DFT results

Q: What does r2SCAN give for Li2SrRuSi [Cmcm]?
A: The crystal density is 3.08 g/cm^3, the energy above the lowest-energy combination of other phases is 43 meV atom⁻¹, the cohesion energy is 3.53 eV atom⁻¹ and the Fermi-level density of states is 0.59 per eV per atom.

Task: estimate the r2SCAN result for CuSi₅(P₂O₇)₆ [P1̄, No. 2].
Answer: crystal density 3.00 g/cm^3, energy above the lowest-energy combination of other phases 39 meV atom⁻¹ and cohesion energy 5.44 eV atom⁻¹

Task: estimate the r2SCAN result for TiCuAg₂ [P4/nmm, No. 129].
Answer: crystal density 8.61 g/cm^3, energy above the lowest-energy combination of other phases 55 meV atom⁻¹, cohesion energy 3.60 eV atom⁻¹ and Fermi-level density of states 0.35 per eV per atom

Task: estimate the r2SCAN result for Sr₂IrGa [Amm2, No. 38].
Answer: crystal density 6.40 g/cm^3, energy above the lowest-energy combination of other phases 54 meV atom⁻¹, cohesion energy 3.84 eV atom⁻¹ and Fermi-level density of states 0.39 per eV per atom

Task: estimate the r2SCAN result for Co8Ni13B6Sb2 [Fm-3m].
Answer: crystal density 8.92 g/cm^3, energy above the lowest-energy combination of other phases 52 meV atom⁻¹, cohesion energy 5.00 eV atom⁻¹ and Fermi-level density of states 0.64 per eV per atom

Task: estimate the HSE06 result for Gd₇HfV₇SiO₃₂ [I222, No. 23].
Answer: crystal density 5.65 g/cm^3 and energy above the lowest-energy combination of other phases 29 meV atom⁻¹

Q: What does r2SCAN give for Mg₄Ti₆O₄N₅ [Cmmm, No. 65]?
A: The crystal density is 4.57 g/cm^3, the energy above the lowest-energy combination of other phases is 107 meV atom⁻¹, the cohesion energy is 5.92 eV atom⁻¹ and the Fermi-level density of states is 0.26 per eV per atom.

Q: What does r2SCAN give for PaCo₅H₂ [Cmmm, No. 65]?
A: The crystal density is 9.97 g/cm^3, the energy above the lowest-energy combination of other phases is 154 meV atom⁻¹, the cohesion energy is 4.36 eV atom⁻¹ and the Fermi-level density of states is 0.48 per eV per atom.

Q: What does r2SCAN give for NaCa₂Ta₃O₁₀ [P2₁, No. 4]?
A: The crystal density is 6.16 g/cm^3, the energy above the lowest-energy combination of other phases is 32 meV atom⁻¹ and the cohesion energy is 6.76 eV atom⁻¹.

Q: What does r2SCAN give for U₄Hf₅P₁₀ [P1̄, No. 2]?
A: The crystal density is 9.09 g/cm^3, the cohesion energy is 5.94 eV atom⁻¹ and the Fermi-level density of states is 0.373 per eV per atom.

Q: What does r2SCAN give for Zr2N2Te [P63/mmc]?
A: The crystal density is 6.70 g/cm^3, the energy above the lowest-energy combination of other phases is -65 meV atom⁻¹, the cohesion energy is 6.29 eV atom⁻¹ and the Fermi-level density of states is 0.09 per eV per atom.

Q: What does r²SCAN+rVV10 give for Zn₂₆SnTe₂₇ [Cm, No. 8] (non-spin-polarized)?
A: The crystal density is 5.67 g/cm^3 and the cohesion energy is 2.60 eV atom⁻¹.

Task: estimate the r²SCAN+U result for Zn₂Ni₁₁O₁₃ [Immm, No. 71].
Answer: crystal density 6.81 g/cm^3 and energy above the lowest-energy combination of other phases 18 meV atom⁻¹

Task: estimate the r²SCAN+rVV10 result for LiAsN2 [I-42d].
Answer: crystal density 4.24 g/cm^3, energy above the lowest-energy combination of other phases 13 meV atom⁻¹ and cohesion energy 3.86 eV atom⁻¹

Task: estimate the r2SCAN result for TiSn₄Ge₃O₁₂ [P1̄, No. 2].
Answer: crystal density 4.96 g/cm^3, energy above the lowest-energy combination of other phases 13 meV atom⁻¹ and cohesion energy 5.05 eV atom⁻¹

Task: estimate the r2SCAN result for ZnAlBO₄ [Pnma, No. 62].
Answer: crystal density 4.52 g/cm^3, energy above the lowest-energy combination of other phases 42 meV atom⁻¹ and cohesion energy 5.82 eV atom⁻¹